Computed values

We ran PBEsol on ZrNb₂Si₂C₅ in P3m1 (P3m1 order with 20% unlike pairs) and found that its density of states within about 0.4 eV of the Fermi level is 0.298 states/eV per atom. We ran PBEsol on MnCoAl in I4mm and found that its lowest optical phonon at the zone centre (negative if imaginary) is 237.5 cm⁻¹. We ran r2SCAN on K₂CaTa₂O₇ in I4/mmm and found that its mean electron mass is 0.46 m_e. We ran SCAN+rVV10 on α-calcium fluoride and found that its mean electron mass is 0.56 m_e. When TaTiCo6 in Pmm2 (+1% biaxial strain in the (001) plane) is calculated with PBEsol, the longest distance from Ti to its first shell of neighbours is 2.606 Å and the strain normal to the (001) plane is -0.974 %. When CoSi₄O₁₀ in P4/ncc is calculated with rVV10, the energy of formation is -2.4 eV/atom. We ran MS1 on Rb₂LiCrI₆ in P3̄m1 and found that its largest spin moment on one atom is 3.070 μB. We ran r2SCAN+rVV10 on HfPtS₂Se₂ in Cm (on the lattice of HfSnS2Se2) and found that its calculated smallest direct gap is 1.032 eV. We ran MACE-MPA-0+D3(BJ) (machine-learned potential) on C10H10Br4 in P21/c (at 2 GPa) (remark: without LO-TO splitting) and found that its top optical phonon is 3170 cm-1. We ran HSE06+D3(BJ) on AuCl₃ (gold(III) chloride) in P2₁/c (at 8 GPa) and found that its calculated band gap is 2.0 eV. When C₁₄H₆Br₂O₂ in P1̄ (at 6 GPa) is calculated with rVV10, the longest distance from C to its first shell of neighbours is 1.467 Å and the change in volume is -17.35 %. We ran EAM (force field) on Co₂PtNi₃ in R3̄m and found that its volume is 11 Å³/atom. When TaW₆Ru in P4/mmm is calculated with PBEsol+DMFT, the largest lasting moment of a d shell in the paramagnet is 0.170 μB, the largest instantaneous moment of a d shell is 1.558 μB and the mass enhancement of the quasiparticles is 1.049. When Ga₂STe₂ in Imm2 is calculated with HSEsol, the calculated band gap is 2.3 eV. We ran PBEsol on VCrO₂ in R3̄m (spins up-up-down) and found that its net moment is 0.2 μB/atom. When MgCu₂HfTe₄ in I4̄2m is calculated with r2SCAN, the shear modulus (Hill average) is 13.88 GPa, the Young's modulus (Hill average) is 38.07 GPa, the elastic constant C11 is 61.30 GPa, the elastic constant C12 is 43.30 GPa and the elastic constant C13 is 41.80 GPa. We ran r2SCAN on Pb₇SnSe₈ in Fm3̄m and found that its energy of formation is -0.6 eV/atom. We ran r2SCAN on BaCaSbBr in R3̄m and found that its elastic constant C33 is 39.03 GPa, its elastic constant C44 is 19.66 GPa, its Poisson's ratio (Hill average) is 0.298, its longitudinal speed of sound in a polycrystal is 3.461 km/s, its transverse speed of sound in a polycrystal is 1.857 km/s and its elastic Debye temperature is 182.4 K. We ran HSE06 on BaCa₃Rh₆Cu₂ in R3m and found that its density of states within about 0.4 eV of the Fermi level is 0.633 states/eV per atom. When NbV2C in Cmcm is calculated with PET-OMat-S (machine-learned potential), the energy of formation is -0.4 eV/atom. When C₅FeO₅ in C2/c (at 2 GPa) is calculated with optB86b-vdW (remark: doubtful), the hole mass (harmonic mean over directions) is 5.487 m_e. When Ni₂Fe in P2/m (+1.8% shear strain between [010] and [001]) is calculated with PBEsol, the mean distance to the nearest neighbour is 2.439 Å, the shortest distance from Ni to its first shell of neighbours is 2.438 Å and the longest distance from Ni to its first shell of neighbours is 2.507 Å. When Zn₂PN₃ in Cmc2₁ (-1% biaxial strain in the (001) plane) is calculated with HSE06, the longest distance from N to its first shell of neighbours is 1.715 Å and the strain normal to the (001) plane is 0.596 %. We ran HSEsol on AgAuCu₃In in P3m1 and found that its density of states within about 0.2 eV of the Fermi level is 0.232 states/eV per atom. When CoAgCuAl in Pmmm is calculated with OFR2, the density of states within about 0.2 eV of the Fermi level is 0.538 states/eV per atom and the mean Fermi velocity is 3.107 10⁵ m/s. We ran r2SCAN on Mg₂Co₂CuO₅ in Amm2 and found that its density is 5.071 g/cm³, its mean distance to the nearest neighbour is 1.898 Å, its lattice constant a is 2.856 Å, its lattice constant b is 4.040 Å, its lattice constant c is 17.60 Å and its mean distance from the Mg site to its 8 nearest neighbours is 2.333 Å. We ran BEEF-vdW on TiMo3S6Te2 in P3m1 and found that its volume is 21 Å³/atom. We ran RPA@r2SCAN on PdIrSi₂ in P4mm and found that its energy of formation is -0.5 eV/atom. When TaZr2C in Cmmm is calculated with PET-OMat-S (machine-learned potential) (remark: without LO-TO splitting), the top optical phonon is 641 cm-1. When In₃TeSeS₂ in P1̄ (P-1 order with 60% unlike pairs) is calculated with r2SCAN, the volume is 25 Å³/atom. We ran HSE06 on C₄H₇BrINSe₂ in Cc (remark: doubtful) and found that its hole mass (harmonic mean over directions) is 4.410 m_e. When C₉H₆AuClN₃PS₃ in P1̄ (at 2 GPa) is calculated with r2SCAN+D4, the mean electron mass is 4.19 m_e.